DFT results

Ga3AlO6 (Pna21) | r2SCAN+rVV10 | effective mass of electrons 0.31 m_e
Li1 O6 Sb1 Te1 (P-31c) | r2SCAN | average volume per atom 12.2 Å^3/atom